cuprous oxide (Pn$\bar{3}$m, cubic), nitrogen-on-oxygen substitution | hybrid DFT (HSE06) | distance from the N atom to its nearest neighbour, Cu (charge +1) 1.80 Å | displacement of the N atom from the lattice site (charge +1) 0.04 Å | distance from the N atom to its nearest neighbour, Cu (charge 0) 1.80 Å | displacement of the N atom from the lattice site (charge 0) 0.05 Å | distance from the N atom to its nearest neighbour, Cu (charge -1) 1.81 Å | displacement of the N atom from the lattice site (charge -1) 0.01 Å